Calculated properties

Q: What does HSE06//r²SCAN+rVV10 give for GaN(101̄0) with F singly capping each top Ga and H singly capping each top N, after replacing 2.0 N per nm² with 3 F each (0.99 nm² cell) (remark: a rebuilt layer, which a real surface needn't reach)?
A: The vacuum-level shift ΔE_vac from the unmodified surface, with the slab-interior potential as reference is 0.85 eV.